Computed values

| formula | symmetry | case | theory | remark | result |
|---|---|---|---|---|---|
| H-terminated Si0.5Ge0.5(100)-(2×1) with one H per dimer atom | - | etch step (*Ge)(*Si)Si(OH)2 + H2O(g) → (*Ge)Si(OH)3 + *SiH (H2O breaking the Si-Si back bond; once the site has reacted with 1 H2O), at the Si that starts bonded to O at 1.64, O at 1.65, Si at 2.36 and Ge at 2.41 Å, whose 2.36 Å bond breaks, 1.22 nm² cell | r2SCAN+rVV10 | its k-points omit Γ, so the gap may be too wide; one random arrangement of the alloy | calculated initial thin-slab band gap including surface states 1.71 eV; calculated thin-slab bandgap (transition state, surface states included) 1.39 eV; calculated thin-slab energy gap with the products still on the surface, taking surface states into account 1.80 eV |
| monoclinic zirconia | P21/c, no. 14 | nitrogen interstitial, C1 geometry, q = +2 | HSE06 at r2SCAN's lattice | - | interatomic distance d_N–O from the defect N, averaged over 2 adjacent O atoms 1.348 Å |